DFT results

| Formula | System | Method | Remark | Isotropic ¹H hyperfine coupling [MHz] | Principal ¹H hyperfine value (smallest in size) [MHz] | Principal ¹H hyperfine value (middle in size) [MHz] | Principal ¹H hyperfine value (largest in size) [MHz] |
|---|---|---|---|---|---|---|---|
| InGaZnO4 with an amorphous structure | H atom (neighbours Zn at 1.71 Å (which has 3 O), Zn at 2.00 Å (5 O); nearest O at 2.22 and 2.42 Å) with the most spin in its sphere at interstitial H (charge 0; as H on metal; nearest metals Zn at 1.7 Å, Zn at 2.0 Å, Ga at 2.7 Å, Zn at 2.9 Å and In at 3.2 Å) | HSE06 on r²SCAN geometries | a learned potential made the glass; this form is never the stable one in HSE06 | 969 | 965 | 969 | 974 |
| Ga2O3 with an amorphous structure | H atom (neighbours Ga at 1.71 Å (which has 3 O), Ga at 1.74 Å (4 O); nearest O at 2.50 and 2.58 Å) at an O vacancy holding one H (charge 0; as H on metal; the missing O was bonded to 3 Ga; nearest metals Ga at 1.8 Å, Ga at 1.8 Å, Ga at 1.9 Å, Ga at 3.1 Å and Ga at 3.7 Å) | HSE06 on r²SCAN geometries | not checked against measurements; a learned potential made the glass; this form is never the stable one in HSE06 | -0.7 | 1.7 | -1.8 | -2.1 |
| amorphous gallium-zinc oxide (1:5 Ga:Zn) | H atom (neighbours Zn at 1.82 Å (which has 4 O), Zn at 1.84 Å (4 O); nearest O at 2.49 and 2.49 Å) with the most spin in its sphere at interstitial H (charge 0; as H on metal; nearest metals Zn at 1.8 Å, Zn at 1.8 Å, Zn at 2.7 Å, Zn at 2.9 Å and Zn at 2.9 Å) | r2SCAN | a learned potential made the glass; this form is never the stable one in HSE06 | 671 | 670 | 670 | 672 |